Calculated properties

Compound & Symmetry & Case & Theory & Frequency of the lowest Γ-point optical mode (negative values denote imaginary frequencies) [cm^-1] & Relative permittivity ε_r (electronic contribution, averaged over directions) & n_∞ (orientational average) \\
\hline
HfSn2GeN4 & Cm & uniaxially strained by +3% along [010] & DFT-r2SCAN & 81.76 & 8.521 & 2.919 \\